tetragonal Mg-Zr-Zn compound MgZr₅Zn₄ (space group No. 123) by DFT (LDA) => average DOS within approximately ±0.2 eV of the Fermi level 0.421 states/eV per atom
CaAuGa (space group C2/m), (100) surface, 7.7 Å film by HSEsol => electron work function 2.92 eV
monoclinic YSeO₃F (space group No. 11), (0 1 0) slab, 10.5 Å thick by DFT-PBEsol => EA 2.98 eV
In4GaAs3Sb2 (space group R3m), (11-20) surface, 4.4 Å film by DFT-r2SCAN => avg. NN distance rNN 2.585 Å, slab thickness d between the centres of the outermost atoms 3.178 Å, smallest interatomic separation 2.398 Å
tetragonal Hf-Pt-Ni-Zn compound HfPtNiZn (space group No. 119) by HSE12 => average DOS within approximately ±0.4 eV of the Fermi level 0.261 states/eV per atom
perovskite calcium metaplumbate, (1 0 0) slab, 5.9 Å thick by MACE-MPA-0 (machine-learned potential) => surface energy per unit area 0.83 J m⁻²
tetragonal Ba₂SrGaO (barium strontium gallium oxide) (space group No. 123) by TPSS => average DOS within approximately ±0.4 eV of the Fermi level 0.674 states/eV per atom
monoclinic Ga₆PAs₄Sb (space group No. 8), As(Ga)× (site 6 of 6), 36 atoms per supercell, pure elements as reference by OFR2 (remark: doubtful: it includes the strain energy of another functional's geometry) => formation enthalpy 1.98 eV
Ti3Pt2NiSi3 (space group P3m1), (11-20) surface, 4.1 Å film by DFT-PBEsol => electron work function 4.14 eV
monoclinic K₂WO₃S (space group No. 12), Va(W)×, 28 atoms per supercell, pure elements as reference by r2SCAN+rVV10 (remark: doubtful: it includes the strain energy of another functional's geometry) => formation enthalpy 3.97 eV
tetragonal Rh-Pt compound RhPt (space group No. 141), (1 1 0) slab, 9.5 Å thick by WC => average DOS within approximately ±0.2 eV of the Fermi level 1.747 states/eV per atom
tetragonal Ir-In-Al compound Ir₃InAl₂ (space group No. 123) by DFT-PBEsol => lowest optical-branch frequency at the BZ center (negative for an imaginary mode) 69.39 cm^-1
tetragonal ScRu₂Ge₂ (scandium ruthenium germanide) (space group No. 139), Geᵢ×, cell size N_atoms = 25 by DFT-HSE06 => average DOS within approximately ±0.4 eV of the Fermi level 0.321 states/eV per atom
In4P3As, (11-20) film, about 10 Å thick ({110} on the underlying cubic axes), with Sb for the outermost As by DFT-PBEsol => avg. NN distance rNN 2.544 Å, vertical distance between the top and bottom atoms 9.628 Å, separation between a replacement atom and the closest atom in the rest of the thin film 2.767 Å
rhombohedral CaLa₂ZrO₆ (calcium lanthanum zirconium oxide) (space group No. 148), (112̄0) slab, 6.0 Å thick by DFT (LDA) => theoretical lowest direct band-gap energy E_dir 3.327 eV
RbAuI4O12 (space group C2), neutral I vacancy (site 2 of 2), 36-atom cell by DFT-PBEsol (remark: doubtful: the result may have an error that comes from the set-up or the analysis) => max. atomic spin moment ms 0.283 μB